First-principles data

According to HSE, a sheet of BiSbSeTe2 (remark: doubtful) has a valence band maximum below the vacuum level of 5.6 eV.

According to GGA-PBE, a sheet of CoPS4 has a valence band maximum below the vacuum level of 5.7 eV.

At the r²SCAN level, a sheet of Bi3SbTe6 (+1% uniaxial strain along a shortest lattice vector) (remark: doubtful) shows a valence band maximum below the vacuum level of 5.5 eV.

According to r²SCAN, a 2D sheet of BiSc2SbSe4Te2 (ε_biax = -1% in plane) (remark: doubtful) has a valence band maximum below the vacuum level of 4.6 eV.

According to r²SCAN, a 2D sheet of SnSSe (-0.75% in-plane uniaxial strain perpendicular to the shortest lattice vector) (remark: doubtful) has a valence band maximum below the vacuum level of 6.6 eV.

According to WC, a 2D sheet of ordered Hf0.8Zr0.2S2 (+3% in-plane uniaxial strain perpendicular to the shortest lattice vector) has a valence band maximum below the vacuum level of 6.3 eV.

According to HSE03, a 2D sheet of ordered W0.5Mo0.5S2 (constrained to the WMoSe4 lattice) has a valence band maximum below the vacuum level of 5.9 eV.

At the r²SCAN level, a sheet of GeBi2Se2Te2 shows a valence band maximum below the vacuum level of 5.1 eV.